PBEsol run on layered hexagonal Al0.75Sc0.25N (layers constrained to be planar) doped with 12.5% Ca on the cation sublattice and charge-compensated by 4.17% vacancies on the N sublattice, zero stress, one Al30Sc12Ca6N46 special quasirandom structure (SQS) (remark: the same calculation in HSE06 missed its lab check; an electronic state is unsure) finished: calculated VBM–CBM gap (counting any defect levels) = 0.02 eV
HSE06 run on polar orthorhombic (Pca21) ZrO2 with Mn on 9.38% of the cation sites and compensating vacancies on 4.69% of the O sites, stress-free, one quasi-random Zr29Mn3O61 cell (remark: not checked against measurements; a more distorted form of the stress-free polar phase is lower) finished: calculated VBM–CBM gap (counting any defect levels) = 3.64 eV
r²SCAN+rVV10 run on monoclinic (P21/c) HfO2 with Ti on 12.5% of the cation sites, clamped to the polar phase's (001) plane at +2% biaxial strain, in its own lowest orientation, one quasi-random Hf28Ti4O64 cell (remark: not checked against measurements) finished: calculated VBM–CBM gap (counting any defect levels) = 3.32 eV
HSE06 on r²SCAN+rVV10 geometries run on polar Pca2₁ phase of ZrO2 with 6.25 cat.% Gd and 6.25 cat.% Ta, stress-free, single Zr28Gd2Ta2O64 special quasirandom structure, lowest-barrier path found without constraints for polarization reversal in 32 formula units (remark: 4f levels left out) finished: calculated VBM–CBM gap (at the transition state) = 5.43 eV
LDA run on ZrO2:Si (P21/c monoclinic, Si on 6.25% of cation sites) with the dopants filling neighbouring cation layers in turn, the layers normal to the b axis of the polar phase, σ = 0, Zr30Si2O64 supercell (remark: not checked against measurements; the monoclinic phase is strongly distorted) finished: calculated VBM–CBM gap (counting any defect levels) = 3.69 eV
HSE06 on r²SCAN+rVV10 geometries run on sphalerite-type GaN with Y occupying 4.17% of the cation sublattice, zero stress, one Ga46Y2N48 special quasirandom structure (SQS) (remark: this method missed its lab check) finished: calculated VBM–CBM gap (counting any defect levels) = 3.08 eV
HSE06 on r²SCAN+rVV10 geometries run on polar Pca2₁ phase of HfO2 with 6.25 cat.% In and 6.25 cat.% Ta, zero stress, one Hf28In2Ta2O64 special quasirandom structure (SQS) (remark: not checked against measurements) finished: calculated VBM–CBM gap (counting any defect levels) = 5.40 eV
HSE06 on r²SCAN+rVV10 geometries run on van der Waals stack of 3 WSe2 monolayers in AbA/BcB/AbA registry, stacking notation starts at the bottom, capitals mark anions (remark: not checked against measurements) finished: calculated VBM–CBM gap = 1.77 eV